First-principles data

Crystal & Space group & Case & Functional & Cell volume per atom [Å3/atom] \\
\hline
filled skutterudite CaFe$_{4}$Sb$_{12}$ & - & nonmagnetic calculation & DFT-PBEsol & 21.9 \\
potassium manganate(V) & I-42m & - & SevenNet-0+D3(BJ) (machine-learned potential) & 18.1 \\
BaRhO6I & P312 & - & vdW-DF & 16.9 \\
ScAuV$_{2}$O$_{7}$ & C2 & - & DFT-HSE06 & 13.9 \\
Na3AuTe2 & I4132 & +2.4% uniaxial strain along [111] & DFT-PBEsol & 30.1 \\
CrAl$_{2}$ & Pnma & FM & SOGGA & 13.8 \\
ordered K$_{0.25}$Rb$_{0.75}$I & Cmmm & - & DFT (LDA) & 43.6 \\
V5Se2S2 & C2/m & +2.4% biaxial strain in the (001) plane & DFT-HSE06 & 14.9 \\